DFT results

We ran r2SCAN+rVV10 on C16H9F4IN4O [P-1] and found that its formation energy is -0.2 eV per atom.

When Y3Pt5 [Cmcm] is calculated with r2SCAN, the formation energy is -1.2 eV per atom.

When CaAl2F8 [C2/c] is calculated with r2SCAN, the formation energy is -3.9 eV per atom.

We ran r2SCAN on Hf3Ti4 [P6_3/m] and found that its formation energy is 0.0 eV per atom.

We ran r2SCAN+U on RbEuMnO3 [Cmcm] and found that its formation energy is -2.3 eV per atom.

We ran r2SCAN on Sc2ZrRu3Ge3 [Amm2] and found that its formation energy is -0.8 eV per atom.

We ran r2SCAN+rVV10 on AuAsTe2 [P2] and found that its formation energy is 0.1 eV per atom.

When Ba3Pt4In2 [C2/m] is calculated with r2SCAN, the formation energy is -0.8 eV per atom.

When Ag2NiGaF8 [P2/m] is calculated with r2SCAN+U, the formation energy is -2.0 eV per atom.

We ran r2SCAN on Ba6RhAg2As [P2_1/c] and found that its formation energy is -0.4 eV per atom.

We ran r2SCAN on La2NiZn7 [P-4m2] and found that its formation energy is -0.3 eV per atom.

We ran r2SCAN on ordered Ta0.5Nb0.5Al [P4/mmm] and found that its formation energy is -0.3 eV per atom.

When FeCoSn2 [P2/m] is calculated with r2SCAN, the formation energy is 0.1 eV per atom.

When C4H16Mo4N2O14 [P-1] is calculated with r2SCAN+U+rVV10, the formation energy is -1.0 eV per atom.

When Mg4Rh2In5 [P2/m] is calculated with r2SCAN, the formation energy is -0.3 eV per atom.

We ran r2SCAN on GaSb4F13 [I-4] and found that its formation energy is -2.4 eV per atom.

We ran r2SCAN on La5AuSi2 [I4/mcm] and found that its formation energy is -0.7 eV per atom.

When LaCu2In5 [Immm] is calculated with r2SCAN, the formation energy is -0.3 eV per atom.

We ran r2SCAN on Ag5Al6 [C2/m] and found that its formation energy is 0.0 eV per atom.

We ran r2SCAN on Gd2Ni7 [R-3m] and found that its formation energy is -0.3 eV per atom.

When K3Cu8Te2S4 [C2/m] is calculated with r2SCAN, the formation energy is -0.6 eV per atom.

When BaPd3In2 [P6/mmm] is calculated with r2SCAN, the formation energy is -0.7 eV per atom.

We ran r2SCAN+U on Ba2HfMoO6 [I4/mmm] and found that its formation energy is -3.2 eV per atom.

When K2AgNpCl8 [P2/m] is calculated with r2SCAN+rVV10, the formation energy is -1.8 eV per atom.

When GdHSe [P-6m2] is calculated with r2SCAN, the formation energy is -1.6 eV per atom.

When Zr3AuC2 [P6_3/mmc] is calculated with r2SCAN, the formation energy is -0.9 eV per atom.

We ran r2SCAN+rVV10 on Cs2YbMgAs2 [P-4m2] and found that its formation energy is -1.0 eV per atom.

When Sr2CuN2 [I4/mmm] is calculated with r2SCAN, the formation energy is -0.6 eV per atom.

We ran r2SCAN+rVV10 on C18H12BrN5O [P-1] and found that its formation energy is 0.0 eV per atom.

We ran r2SCAN on ScTaCoRu [F-43m] and found that its formation energy is -0.4 eV per atom.

We ran r2SCAN+U on MgTi3O6 [R-3] and found that its formation energy is -3.1 eV per atom.

When cubic Li3Bi is calculated with r2SCAN, the formation energy is -0.6 eV per atom. Experiment gives Li3Bi (Fm-3m) a formation enthalpy of -55.5 kcal/mol (298 K).